Computed values

crystal & space group & case & functional & remark & result \\
\hline
beta-silicon nitride & - & potassium-for-silicon substitution, charge -3, K relaxed off the site, like an interstitial beside a vacancy & r2SCAN & - & shortest K–N distance among the neighbors of K and of its initial site 2.41 Å; d(K–N) for the 2nd closest N neighboring K or its starting site 2.53 Å; d(K–N) for the 3rd–4th closest N atoms among the neighbours of K and of its original site 2.62 Å; 5th shortest K···N contact distance among N atoms adjacent to K or to its initial position 4.15 Å \\
aqueous cleavage of the Si-O bond of SiF-O at a bridgehead of the cage Si(OSiH2O)3SiH (a cluster model of SiO2) by HF2⁻ & - & 3 further explicit waters, etchant at 1 mol/L, associative path & ωB97M-V/SMD//B3LYP-D4 & this method missed its lab check & Gibbs energy of activation at 25 °C taken as the largest increase from the reactants or any preceding minimum 42.2 kJ mol⁻¹; log10 of the per-bond transition state theory rate in s⁻¹ at 25 °C in 1 M etchant 5.4; log10 of the dilute-limit bimolecular TST rate constant per bond in M⁻¹ s⁻¹ at 25 °C 5.4 \\
rutile germania & #136 & aluminum–gallium complex (Al$_{\mathrm{Ge}}$–Ga$_{\mathrm{Ge}}$), charge -1, spin 1/2, about Cs symmetry, nucleus: Al with 6 O at 1.84 to 1.98 Å, part of the defect, 1.98 Å from the atom with the most spin & PBEsol on HSE06 geometries & - & ²⁷Al quadrupolar coupling constant -3.50 MHz; ∫(ρ↑ − ρ↓) dV over the atom's Voronoi cell -0.005 electrons \\
4H-SiC (0001) bearing a single OH on each uppermost Si atom & - & ordered monolayer of the aminosilane C16H21NSi (O-H* + R-SiMe2(NMe2) → O-SiMe2R* + HNMe2, R = biphenyl-4-yl), 2.44 molecules per nm², 1 per cell & rev-vdW-DF2 & this kind of calculation missed its lab check; on the hexagonally stacked one of this polytype's two terraces; such tilts were far too large & off-normal tilt of the molecular chains 53 ° \\
alpha-cristobalite SiO$_2$ (101) surface carrying 4.9 × 10¹⁴ single silanols/cm² & - & band of the C-C stretch of CH3 bonded to C (mixed with the rock of CH3 bonded to C; antisymmetric N-C stretch of CH2 bonded to C and N; the 3rd highest in wavenumber of 3 such; one mode per cell) at the reacting site after the step O-H* + SiMe3(NEt2) → O-SiMe2(NEt2)* + CH4, 1.6 nm² cell & PBEsol & not checked against measurements; the product may have lower forms & integrated IR absorption intensity per cell, polarised along the surface normal 6.1 km/mol \\
rock-salt-structured SrO with Sr-site Ba substitution (1 in 16 f.u.) & - & stress-free, space group Im-3m, pseudocubic axes a ≤ b ≤ c & PBEsol & not checked against measurements & unit cell parameter a 5.150 Å; cell length b 5.150 Å; c 5.150 Å; volume per formula unit 34.15 Å³ \\
Mo (molybdenum) & #229 & brittle cleavage along a (100) sheet of W solutes occupying Mo lattice sites, 2.52 W per nm² or 1 per 4 primitive cells of the plane, neutral cell, cut between atomic planes 1.58 Å apart, with W on the relaxed surface after cleaving & r2SCAN & r2SCAN probably overstates the clean faces' magnetism & work function φ (of the face with W) 4.1 eV \\
NbN (niobium mononitride) & #187 & vacancy-mediated migration of chromium, on Nb's site, paired with a vacancy of Nb & PBEsol on r2SCAN geometries & not checked against measurements & solute–vacancy binding enthalpy at 0 K (positive when the pair is bound) -0.22 eV \\